Compound	Symmetry	Case	Theory	Remark	Result
Ca2GeP2	Cmc21	-	DFT (r2SCAN)	-	formation energy -0.9 eV/atom
Sc3Li4	I4/mmm	-	MS-PBEl	-	calculated band gap 0.0 eV
stannite copper zinc germanium selenide	-	+3% uniaxial strain along [110]	DFT (PBEsol)	-	energy relative to the unstrained cell 4.364 meV/atom; uniaxial stress, positive in tension 2.189 GPa
Ru4Rh3Co	Pm	+0.8% biaxial strain in the (001) plane	DFT (PBEsol)	-	calculated band gap 0.0 eV
C16H30Si2	P-1	at 0.5 GPa	r²SCAN+D3(BJ)	-	density 1.133 g/cm³; mean distance to the nearest neighbour 1.150 Å; shortest distance from Si to its first shell of neighbours 1.868 Å; longest distance from Si to its first shell of neighbours 1.886 Å
Cd3WN4	I-42m	-	DFT (r2SCAN)	-	volume 15 Å³/atom
InSiS3	P-31m	-	TASK	-	calculated band gap 2.5 eV
Zr4InGa	C2/m	-	SevenNet-0 (machine-learned potential)	doubtful: it relaxed to a cell whose proportions differ from the given one's by over 8%	formation energy -0.3 eV/atom
CrFe2Ru	I4/mmm	-	BEEF-vdW	doubtful: it includes the strain energy of another functional's geometry	formation energy 0.2 eV/atom
ordered Sn0.75Si0.25O2	C222	-	SG4	-	electron effective mass 0.26 m_e
K5AgO2Te	P4/mmm	-	DFT (PBEsol)	-	lowest optical phonon at the zone centre (negative if imaginary) 64.67 cm⁻¹; mean electronic relative permittivity 3.439; long-wavelength refractive index (mean over directions) 1.854
lutetium niobate	I41/amd	-	DFT (r2SCAN)	-	bulk modulus 145 GPa
CuAgSiSSe2	P21	-	DFT (r2SCAN)	-	onset of strong absorption (10 per μm) 2.040 eV; reflectance at 589 nm 32.17 %; refractive index at 589 nm 3.508; extinction coefficient at 589 nm 0.605; refractive index at 193 nm 2.119; extinction coefficient at 193 nm 1.578
SrBF5	Pmn21	-	hybrid DFT (HSE06)	-	calculated band gap 10.1 eV
MgTl2Se4	P-42m	-	hybrid DFT (HSE06)	-	formation energy -0.6 eV/atom
Mg3HfTi2Ag6	Cmmm	+1% uniaxial strain along [100]	hybrid DFT (HSE06)	-	calculated band gap 0.0 eV